Simulation summary

ordered YSc₀.₅Ga₀.₅N₂ in Pmmm was studied in r²SCAN, where its lattice parameter a equals 3.327 Å, its lattice parameter b equals 4.678 Å, its unit-cell edge length c equals 6.605 Å, its volumetric mass density equals 5.630 g/cm³ and its mean nearest-neighbor separation equals 2.332 Å. NaFeO6I in P312 (at 5 GPa) was studied in r²SCAN, where its lattice parameter a equals 4.946 Å, its unit-cell edge length c equals 4.832 Å, its volumetric mass density equals 4.893 g/cm³, its mean nearest-neighbor separation equals 1.920 Å and its average Na-site bond length (6 nearest neighbors) equals 2.312 Å. intermetallic CoCu₄In in F4̄3m was studied in r²SCAN, where its lattice parameter a equals 6.808 Å. MoSn₂S₄Se₂ in C2/m (-1% equibiaxial strain in (001)) was studied in r2SCAN+rVV10, where its lattice parameter a equals 19.29 Å, its lattice parameter b equals 3.559 Å, its unit-cell edge length c equals 5.956 Å, its volumetric mass density equals 5.033 g/cm³, its mean nearest-neighbor separation equals 2.529 Å and its shortest bond length from Se to its first coordination sphere equals 2.593 Å. Within r2SCAN+rVV10, Ge₆SnSe₈ in R3̄ is found to have a lattice parameter a of 9.190 Å, a unit-cell edge length c of 15.91 Å, a volumetric mass density of 5.077 g/cm³, a mean nearest-neighbor separation of 2.538 Å, a shortest bond length from Sn to its first coordination sphere of 2.724 Å and a maximum distance from Sn to its first-shell neighbors of 2.724 Å. the hafnium molybdenum oxide HfMoO₅ in Amm2 (at p = 2 GPa) was studied in r²SCAN, where its lattice parameter a equals 3.814 Å, its lattice parameter b equals 3.827 Å, its unit-cell edge length c equals 13.28 Å, its volumetric mass density equals 6.074 g/cm³ and its mean nearest-neighbor separation equals 1.894 Å. Within r2SCAN+D3(BJ), InGa3Tl4Se8 in P3m1 (+1% biaxial strain in the (0001) plane) is found to have a lattice parameter a of 3.997 Å, a unit-cell edge length c of 32.92 Å, a volumetric mass density of 6.465 g/cm³, a mean nearest-neighbor separation of 2.612 Å, a shortest bond length from In to its first coordination sphere of 2.633 Å and a maximum distance from In to its first-shell neighbors of 2.790 Å. Within r²SCAN, Tl2CdPbS4 in I-42m is found to have a lattice parameter a of 7.877 Å, a unit-cell edge length c of 6.837 Å, a volumetric mass density of 6.706 g/cm³ and a mean nearest-neighbor separation of 2.739 Å.